First-principles data

compound	symmetry	system	theory	formation energy [eV]
MoIr3	P63/mmc	neutral Mo vacancy, Mo-rich	r2SCAN	2.46